Calculated properties

## CoNiBr4 (C2/m)
PBE results
magnetic moment: 0.83 μB/atom

## Ti2FeCo2Ga (Cmcm, no. 63)
PBE results
magnetic moment: 0.35 μB/atom